Relaxed structures from a DFT study of Mn substituting for Si at the coherent interface of C54 TiSi2(001) with O-terminated α-quartz SiO2(0001)

They can include metastable forms and reference structures, such as a clean host or a free molecule. Learned potentials proposed many of the starting structures, and made any amorphous part.

A slab (MnO36Si52Ti19, net moment 0.4 μB), relaxed in r2SCAN with the first 18 atoms held:
108
Lattice="7.1153 4.1324 0 -7.1577 4.1324 0 0 0 37.04" pbc="T T F"
Si -4.676 4.954 15.169
Si 0.068 4.98 15.175
Si 4.831 4.99 15.181
O -5.15 3.595 15.866
O -0.385 3.609 15.864
O 4.371 3.619 15.863
O 2.377 1.972 16.343
O -2.396 1.996 16.363
O -0.05 6.122 16.351
Ti -0.74 3.095 17.642
Ti 4.021 3.1 17.641
Ti 1.616 7.224 17.646
Si -3.191 1.908 17.869
Si 1.578 1.91 17.852
Si -0.834 6.043 17.862
Si -0.539 0.388 18.054
Si -2.941 4.523 18.057
Si 1.821 4.516 18.051
O -0.459 1.626 6.485
O -2.864 5.767 6.491
O 1.909 5.769 6.486
O -0.681 2.888 7.468
O 4.08 2.896 7.475
O 1.687 7.029 7.472
Si -0.055 1.504 8.045
Si -2.456 5.641 8.049
Si 2.309 5.642 8.047
O 1.453 1.465 8.557
O -0.947 5.593 8.556
O 3.815 5.597 8.563
O -0.905 0.632 9.106
O -3.308 4.774 9.112
O 1.453 4.773 9.105
Si -4.786 4.985 9.725
Si -0.023 4.981 9.72
Si 4.736 4.978 9.725
O -5.322 3.573 10.292
O -0.553 3.565 10.284
O 4.199 3.567 10.294
O -2.348 1.848 10.997
O 2.395 1.857 10.995
O 0.001 5.983 10.993
Si -1.418 3.039 11.551
Si 3.329 3.042 11.557
Si 0.926 7.174 11.555
O 0.027 0.054 12.186
O -2.356 4.19 12.172
O 2.397 4.195 12.187
O -0.422 2.546 12.726
O 4.317 2.539 12.733
O 1.922 6.68 12.729
Si 0.103 1.162 13.361
Si -2.299 5.29 13.355
Si 2.457 5.301 13.364
O 1.61 1.321 13.904
O -0.797 5.473 13.904
O 3.959 5.484 13.915
O -3.164 4.827 14.638
O 1.584 4.858 14.648
O -0.771 0.734 14.65
Ti -4.346 5.243 20.004
Ti 0.415 5.243 20.003
Ti 5.173 5.243 20.008
Si -4.336 2.509 20.061
Si 0.424 2.508 20.057
Si -1.962 3.816 20.089
Si 2.797 3.817 20.085
Si -1.979 6.638 20.062
Si 0.395 7.951 20.088
Ti 0.43 1.113 22.206
Si -1.911 2.487 22.203
Si 2.844 2.485 22.193
Si 5.14 3.85 22.187
Si -4.37 3.853 22.175
Si 0.381 3.852 22.181
Ti -1.962 5.237 22.209
Ti 2.796 5.238 22.201
Si 0.444 6.619 22.198
Ti -3.157 3.161 24.317
Ti 1.612 3.169 24.316
Si -5.503 4.579 24.309
Si -0.738 4.556 24.35
Si 4.032 4.586 24.341
Si -3.183 5.916 24.329
Si 1.551 5.883 24.32
Ti -0.789 7.301 24.327
Si -0.8 1.77 24.367
Si 1.629 1.789 26.447
Si -3.14 4.544 26.43
Ti 1.603 7.303 26.41
Ti -0.761 3.174 26.524
Ti 4.027 3.168 26.47
Si 1.653 4.535 26.471
Si 6.397 4.542 26.518
Si -0.746 5.972 26.524
Si 3.902 5.954 26.512
Si 0.42 2.011 28.561
Si 2.856 3.953 28.564
Si -2.012 4.065 28.555
Ti -4.246 5.316 28.581
Ti -2.037 1.221 28.671
Ti 0.422 4.963 28.675
Si -1.78 6.605 28.658
Si 2.494 6.588 28.697
Mn 0.299 7.783 28.656
Si 1.636 2.988 30.334
Si -3.231 3.276 30.382
Ti -5.631 4.452 30.565

A slab (O36Si53Ti19, net moment 1.1 μB), relaxed in r2SCAN with the first 18 atoms held:
108
Lattice="7.1153 4.1324 0 -7.1577 4.1324 0 0 0 37.04" pbc="T T F"
Si -4.676 4.954 15.169
Si 0.068 4.98 15.175
Si 4.831 4.99 15.181
O -5.15 3.595 15.866
O -0.385 3.609 15.864
O 4.371 3.619 15.863
O 2.377 1.972 16.343
O -2.396 1.996 16.363
O -0.05 6.122 16.351
Ti -0.74 3.095 17.642
Ti 4.021 3.1 17.641
Ti 1.616 7.224 17.646
Si -3.191 1.908 17.869
Si 1.578 1.91 17.852
Si -0.834 6.043 17.862
Si -0.539 0.388 18.054
Si -2.941 4.523 18.057
Si 1.821 4.516 18.051
O -0.458 1.627 6.485
O -2.864 5.766 6.491
O 1.909 5.769 6.486
O -0.68 2.888 7.469
O 4.08 2.895 7.475
O 1.688 7.029 7.471
Si -0.054 1.503 8.045
Si -2.456 5.641 8.05
Si 2.309 5.642 8.047
O 1.453 1.465 8.558
O -0.947 5.593 8.556
O 3.815 5.597 8.563
O -0.905 0.632 9.107
O -3.308 4.774 9.113
O 1.453 4.773 9.105
Si -4.785 4.985 9.726
Si -0.023 4.981 9.72
Si 4.736 4.978 9.726
O -5.322 3.573 10.293
O -0.553 3.565 10.285
O 4.198 3.567 10.294
O -2.348 1.848 10.998
O 2.395 1.857 10.996
O 0.001 5.983 10.993
Si -1.418 3.039 11.551
Si 3.329 3.042 11.558
Si 0.926 7.174 11.555
O 0.027 0.054 12.185
O -2.357 4.19 12.173
O 2.397 4.194 12.188
O -0.423 2.546 12.727
O 4.318 2.539 12.734
O 1.921 6.68 12.73
Si 0.103 1.163 13.361
Si -2.299 5.29 13.355
Si 2.457 5.301 13.365
O 1.61 1.321 13.903
O -0.797 5.472 13.904
O 3.959 5.485 13.915
O -3.164 4.827 14.639
O 1.584 4.858 14.649
O -0.771 0.734 14.65
Ti -4.345 5.244 20.005
Ti 0.415 5.244 20.005
Ti 5.174 5.244 20.01
Si -4.337 2.51 20.061
Si 0.425 2.505 20.054
Si -1.963 3.816 20.088
Si 2.797 3.817 20.086
Si -1.976 6.642 20.063
Si 0.395 7.95 20.087
Ti 0.43 1.113 22.203
Si -1.911 2.49 22.203
Si 2.844 2.486 22.195
Si -4.375 3.853 22.177
Si 0.387 3.85 22.176
Si 5.143 3.85 22.187
Ti -1.964 5.236 22.207
Ti 2.793 5.24 22.201
Si 0.44 6.621 22.201
Si -0.803 1.779 24.348
Ti -3.16 3.165 24.32
Ti 1.613 3.173 24.318
Si -0.738 4.543 24.337
Si -5.499 4.584 24.32
Si 4.024 4.584 24.336
Si -3.193 5.907 24.325
Si 1.556 5.899 24.322
Ti -0.789 7.306 24.331
Si -3.136 4.545 26.449
Ti 1.574 7.305 26.427
Si 1.574 1.796 26.461
Ti -0.787 3.161 26.535
Ti 3.999 3.171 26.453
Si 1.626 4.548 26.469
Si 6.385 4.55 26.497
Si -0.802 5.903 26.453
Si 3.908 5.948 26.501
Ti -1.988 1.16 28.643
Si 2.834 3.993 28.559
Si -2.009 4.052 28.618
Ti 0.421 5.142 28.642
Ti -4.303 5.32 28.571
Si -1.837 6.605 28.563
Si 2.619 6.573 28.625
Si 0.298 7.865 28.621
Si 0.388 2.318 28.653
Si 1.64 3.195 30.411
Si -3.364 3.415 30.415
Ti -5.708 4.744 30.561

A slab (MnO36Si52Ti19, net moment 0.2 μB), relaxed in r2SCAN with the first 18 atoms held:
108
Lattice="7.1153 4.1324 0 -7.1577 4.1324 0 0 0 37.04" pbc="T T F"
Si -4.676 4.954 15.169
Si 0.068 4.98 15.175
Si 4.831 4.99 15.181
O -5.15 3.595 15.866
O -0.385 3.609 15.864
O 4.371 3.619 15.863
O 2.377 1.972 16.343
O -2.396 1.996 16.363
O -0.05 6.122 16.351
Ti -0.74 3.095 17.642
Ti 4.021 3.1 17.641
Ti 1.616 7.224 17.646
Si -3.191 1.908 17.869
Si 1.578 1.91 17.852
Si -0.834 6.043 17.862
Si -0.539 0.388 18.054
Si -2.941 4.523 18.057
Si 1.821 4.516 18.051
O -0.459 1.626 6.485
O -2.864 5.767 6.49
O 1.909 5.769 6.486
O -0.681 2.888 7.468
O 4.079 2.896 7.475
O 1.687 7.029 7.471
Si -0.055 1.504 8.045
Si -2.457 5.641 8.049
Si 2.308 5.641 8.046
O 1.452 1.465 8.557
O -0.948 5.594 8.556
O 3.814 5.596 8.562
O -0.905 0.632 9.106
O -3.309 4.774 9.112
O 1.452 4.772 9.104
Si -4.786 4.984 9.725
Si -0.024 4.98 9.72
Si 4.735 4.978 9.725
O -5.322 3.572 10.292
O -0.554 3.565 10.284
O 4.198 3.567 10.294
O -2.349 1.848 10.997
O 2.395 1.857 10.995
O 0.001 5.982 10.993
Si -1.418 3.038 11.551
Si 3.328 3.041 11.557
Si 0.926 7.173 11.555
O 0.027 0.053 12.186
O -2.357 4.189 12.173
O 2.397 4.194 12.188
O -0.422 2.545 12.726
O 4.318 2.538 12.733
O 1.922 6.679 12.729
Si 0.103 1.162 13.361
Si -2.298 5.289 13.355
Si 2.457 5.301 13.365
O 1.61 1.32 13.903
O -0.797 5.472 13.904
O 3.959 5.484 13.914
O -3.164 4.828 14.639
O 1.584 4.858 14.649
O -0.771 0.734 14.65
Ti -4.344 5.244 20.003
Ti 0.414 5.246 20.002
Ti 5.174 5.243 20.007
Si -4.337 2.512 20.063
Si 0.422 2.504 20.051
Si -1.964 3.816 20.088
Si 2.798 3.822 20.086
Si -1.977 6.644 20.062
Si 0.397 7.952 20.086
Ti 0.439 1.111 22.2
Si -1.912 2.485 22.197
Si 2.854 2.489 22.188
Si -4.381 3.854 22.181
Si 0.383 3.852 22.171
Si 5.15 3.851 22.183
Ti -1.962 5.235 22.206
Ti 2.791 5.243 22.204
Si 0.438 6.627 22.202
Si -0.778 1.777 24.348
Ti -3.154 3.172 24.315
Ti 1.611 3.166 24.297
Si -0.739 4.547 24.327
Si 4.023 4.585 24.324
Si -3.192 5.897 24.323
Si 1.567 5.933 24.335
Ti -0.787 7.306 24.341
Si -5.506 4.6 24.355
Ti 4.061 3.166 26.432
Si 1.607 4.541 26.406
Si -0.75 0.441 26.476
Si 1.677 1.84 26.473
Ti -0.74 3.15 26.494
Ti -5.543 3.214 26.497
Si -3.14 4.528 26.476
Si -0.783 5.901 26.481
Si 3.922 5.939 26.468
Mn 0.306 1.501 28.371
Si 2.73 3.847 28.414
Si -1.954 4.061 28.644
Ti 0.404 4.951 28.616
Ti 5.034 5.084 28.635
Si 2.605 6.405 28.581
Si -1.878 6.504 28.575
Ti -4.321 5.135 28.683
Si 0.324 7.543 28.974
Si 1.621 2.83 30.108
Si -3.241 3.066 30.339
Ti -0.767 2.653 30.378

A slab (MnO36Si52Ti19, net moment 2.2 μB), relaxed in r2SCAN with the first 18 atoms held:
108
Lattice="7.1153 4.1324 0 -7.1577 4.1324 0 0 0 37.04" pbc="T T F"
Si -4.676 4.954 15.169
Si 0.068 4.98 15.175
Si 4.831 4.99 15.181
O -5.15 3.595 15.866
O -0.385 3.609 15.864
O 4.371 3.619 15.863
O 2.377 1.972 16.343
O -2.396 1.996 16.363
O -0.05 6.122 16.351
Ti -0.74 3.095 17.642
Ti 4.021 3.1 17.641
Ti 1.616 7.224 17.646
Si -3.191 1.908 17.869
Si 1.578 1.91 17.852
Si -0.834 6.043 17.862
Si -0.539 0.388 18.054
Si -2.941 4.523 18.057
Si 1.821 4.516 18.051
O -0.459 1.625 6.484
O -2.865 5.77 6.49
O 1.909 5.768 6.485
O -0.681 2.887 7.467
O 4.078 2.897 7.477
O 1.687 7.028 7.47
Si -0.055 1.503 8.044
Si -2.457 5.641 8.049
Si 2.308 5.641 8.046
O 1.452 1.464 8.556
O -0.948 5.593 8.554
O 3.814 5.598 8.563
O -0.906 0.632 9.105
O -3.309 4.773 9.111
O 1.452 4.773 9.104
Si -4.786 4.984 9.724
Si -0.024 4.981 9.719
Si 4.736 4.978 9.725
O -5.322 3.572 10.291
O -0.555 3.565 10.284
O 4.198 3.567 10.293
O -2.348 1.847 10.998
O 2.394 1.857 10.995
O 0 5.983 10.991
Si -1.418 3.038 11.55
Si 3.328 3.041 11.557
Si 0.926 7.173 11.554
O 0.027 0.053 12.186
O -2.357 4.188 12.174
O 2.397 4.193 12.188
O -0.421 2.546 12.725
O 4.318 2.538 12.732
O 1.921 6.679 12.728
Si 0.103 1.162 13.361
Si -2.299 5.289 13.355
Si 2.457 5.301 13.364
O 1.61 1.32 13.903
O -0.797 5.472 13.904
O 3.959 5.484 13.915
O -0.771 0.734 14.65
O -3.164 4.827 14.639
O 1.584 4.858 14.649
Ti -4.347 5.245 20.005
Ti 0.414 5.245 20.003
Ti 5.174 5.241 20.008
Si 0.426 2.512 20.051
Si -1.962 3.82 20.088
Si 2.795 3.817 20.089
Si -1.978 6.639 20.064
Si 2.776 6.636 20.058
Si 0.393 7.948 20.086
Ti 0.43 1.116 22.194
Si -1.908 2.485 22.196
Si 2.845 2.491 22.204
Si -4.375 3.848 22.166
Si 5.144 3.847 22.195
Si 0.377 3.852 22.171
Ti -1.973 5.242 22.21
Ti 2.792 5.238 22.205
Si 0.44 6.626 22.206
Si -0.804 1.754 24.335
Ti -3.146 3.182 24.3
Ti 1.604 3.184 24.314
Si -5.507 4.568 24.293
Si -0.757 4.575 24.34
Si 1.563 5.892 24.323
Si 4.016 4.556 24.353
Si -3.189 5.923 24.37
Ti -0.795 7.294 24.364
Si 1.676 1.776 26.383
Ti -0.828 3.191 26.434
Si 3.89 5.942 26.436
Ti 1.573 7.3 26.42
Si -0.682 0.41 26.517
Si -3.208 4.545 26.461
Si 1.662 4.571 26.486
Si -0.777 5.853 26.519
Ti 4.047 3.164 26.579
Si 0.438 2.323 28.37
Mn -1.965 4.88 28.439
Si -3.924 2.964 28.503
Ti -1.935 1.353 28.566
Si -6.404 3.716 28.667
Si 2.888 4.138 28.668
Ti 0.501 5.206 28.686
Ti -4.411 5.493 28.669
Si -1.888 7.128 29.105
Si -0.949 3.395 30.03
Si 1.485 3.165 30.363
Ti -0.105 0.997 30.458

A slab (MnO36Si52Ti19, net moment 2.6 μB), relaxed in r2SCAN with the first 18 atoms held:
108
Lattice="7.1153 4.1324 0 -7.1577 4.1324 0 0 0 37.04" pbc="T T F"
Si -4.676 4.954 15.169
Si 0.068 4.98 15.175
Si 4.831 4.99 15.181
O -5.15 3.595 15.866
O -0.385 3.609 15.864
O 4.371 3.619 15.863
O 2.377 1.972 16.343
O -2.396 1.996 16.363
O -0.05 6.122 16.351
Ti -0.74 3.095 17.642
Ti 4.021 3.1 17.641
Ti 1.616 7.224 17.646
Si -3.191 1.908 17.869
Si 1.578 1.91 17.852
Si -0.834 6.043 17.862
Si -0.539 0.388 18.054
Si -2.941 4.523 18.057
Si 1.821 4.516 18.051
O -0.455 1.624 6.485
O -2.866 5.765 6.49
O 1.907 5.775 6.486
O -0.681 2.886 7.466
O 4.08 2.895 7.474
O 1.686 7.032 7.475
Si -0.054 1.503 8.046
Si -2.457 5.64 8.049
Si 2.308 5.644 8.047
O 1.453 1.468 8.56
O -0.947 5.591 8.554
O 3.814 5.596 8.56
O -0.905 0.632 9.106
O -3.308 4.774 9.113
O 1.453 4.773 9.104
Si -4.786 4.985 9.726
Si -0.024 4.98 9.719
Si 4.735 4.978 9.724
O -5.322 3.572 10.292
O -0.553 3.564 10.284
O 4.197 3.567 10.293
O -2.349 1.849 10.996
O 2.396 1.856 10.998
O 0 5.983 10.991
Si -1.418 3.038 11.55
Si 3.329 3.042 11.558
Si 0.926 7.173 11.554
O 0.027 0.053 12.186
O -2.356 4.19 12.172
O 2.397 4.194 12.188
O -0.423 2.545 12.725
O 4.319 2.54 12.733
O 1.921 6.679 12.729
Si 0.103 1.162 13.361
Si -2.298 5.29 13.354
Si 2.457 5.301 13.365
O 1.61 1.32 13.904
O -0.797 5.472 13.903
O 3.959 5.485 13.915
O -3.164 4.827 14.638
O 1.584 4.858 14.649
O -0.771 0.734 14.65
Ti -4.344 5.243 20.004
Ti 0.414 5.244 20.003
Ti 5.174 5.244 20.008
Si -4.337 2.51 20.061
Si 0.423 2.505 20.053
Si -1.963 3.816 20.087
Si 2.797 3.818 20.085
Si -1.978 6.642 20.061
Si 0.396 7.953 20.087
Ti 0.431 1.114 22.206
Si -1.91 2.489 22.201
Si 2.847 2.484 22.19
Si -4.373 3.854 22.177
Si 0.388 3.852 22.176
Si 5.143 3.852 22.184
Ti -1.962 5.236 22.205
Ti 2.794 5.24 22.202
Si 0.437 6.621 22.198
Ti -3.157 3.164 24.318
Ti 1.618 3.166 24.311
Si -0.741 4.54 24.339
Si -5.495 4.587 24.327
Si 4.025 4.59 24.333
Si -3.191 5.903 24.321
Si 1.556 5.905 24.314
Ti -0.79 7.311 24.327
Si -0.8 1.786 24.353
Ti 4.006 3.175 26.436
Si 1.633 4.551 26.433
Si -0.809 5.914 26.435
Ti 1.576 7.303 26.429
Si -0.722 0.437 26.504
Si 1.572 1.788 26.475
Si -3.136 4.543 26.451
Si 3.919 5.95 26.514
Ti -0.767 3.155 26.55
Si 2.793 3.946 28.52
Si -1.981 4.029 28.608
Ti 0.397 5.165 28.553
Ti -4.286 5.297 28.597
Si -1.876 6.601 28.562
Si 2.587 6.553 28.649
Si 0.268 7.844 28.597
Ti -1.985 1.168 28.666
Si 0.466 2.408 28.789
Si -3.321 3.352 30.397
Mn 1.961 3.097 30.643
Ti -5.703 4.643 30.57

A slab (MnO36Si52Ti19, net moment 0.1 μB), relaxed in r2SCAN with the first 18 atoms held:
108
Lattice="7.1153 4.1324 0 -7.1577 4.1324 0 0 0 37.04" pbc="T T F"
Si -4.676 4.954 15.169
Si 0.068 4.98 15.175
Si 4.831 4.99 15.181
O -5.15 3.595 15.866
O -0.385 3.609 15.864
O 4.371 3.619 15.863
O 2.377 1.972 16.343
O -2.396 1.996 16.363
O -0.05 6.122 16.351
Ti -0.74 3.095 17.642
Ti 4.021 3.1 17.641
Ti 1.616 7.224 17.646
Si -3.191 1.908 17.869
Si 1.578 1.91 17.852
Si -0.834 6.043 17.862
Si -0.539 0.388 18.054
Si -2.941 4.523 18.057
Si 1.821 4.516 18.051
O -0.459 1.627 6.484
O -2.865 5.769 6.49
O 1.908 5.768 6.485
O -0.681 2.888 7.468
O 4.079 2.897 7.476
O 1.686 7.027 7.471
Si -0.055 1.504 8.044
Si -2.457 5.641 8.049
Si 2.308 5.641 8.046
O 1.452 1.465 8.556
O -0.947 5.593 8.555
O 3.814 5.596 8.562
O -0.906 0.633 9.105
O -3.309 4.774 9.112
O 1.452 4.771 9.103
Si -4.787 4.985 9.724
Si -0.024 4.98 9.719
Si 4.735 4.978 9.725
O -5.323 3.572 10.291
O -0.554 3.564 10.284
O 4.198 3.567 10.293
O -2.349 1.848 10.997
O 2.394 1.857 10.995
O 0.001 5.982 10.992
Si -1.418 3.038 11.55
Si 3.328 3.041 11.557
Si 0.926 7.173 11.554
O 0.027 0.052 12.186
O -2.357 4.189 12.173
O 2.397 4.194 12.188
O -0.422 2.545 12.725
O 4.317 2.538 12.732
O 1.922 6.679 12.728
Si 0.103 1.162 13.361
Si -2.298 5.289 13.355
Si 2.457 5.301 13.364
O 1.61 1.32 13.903
O -0.797 5.472 13.904
O 3.959 5.484 13.914
O -0.771 0.734 14.65
O -3.164 4.827 14.638
O 1.584 4.858 14.649
Ti -4.347 5.245 20.005
Ti 0.414 5.245 20.003
Ti 5.173 5.24 20.008
Si 0.426 2.511 20.05
Si -1.962 3.819 20.088
Si 2.795 3.816 20.089
Si -1.978 6.639 20.063
Si 2.775 6.636 20.058
Si 0.393 7.947 20.086
Ti 0.429 1.116 22.193
Si -1.908 2.485 22.196
Si 2.844 2.491 22.204
Si -4.376 3.847 22.166
Si 5.144 3.847 22.195
Si 0.377 3.851 22.17
Ti -1.974 5.242 22.209
Ti 2.792 5.238 22.205
Si 0.439 6.626 22.207
Si -0.805 1.752 24.336
Ti -3.147 3.181 24.3
Ti 1.603 3.183 24.316
Si -5.51 4.567 24.293
Si -0.757 4.575 24.338
Si 1.563 5.891 24.323
Si 4.015 4.556 24.352
Si -3.188 5.92 24.369
Ti -0.796 7.293 24.366
Si 1.674 1.774 26.383
Ti -0.827 3.19 26.431
Si 3.891 5.939 26.436
Ti 1.573 7.299 26.419
Si -0.682 0.408 26.523
Si -3.209 4.543 26.458
Si 1.662 4.572 26.488
Si -0.777 5.853 26.519
Ti 4.044 3.163 26.572
Si 0.439 2.336 28.371
Mn -1.967 4.871 28.435
Si -3.929 2.959 28.506
Ti -1.936 1.349 28.579
Si -6.403 3.709 28.672
Si 2.889 4.129 28.663
Ti 0.497 5.203 28.69
Ti -4.411 5.493 28.671
Si -1.892 7.122 29.097
Si -0.968 3.387 30.033
Si 1.482 3.176 30.371
Ti -0.083 1.006 30.457
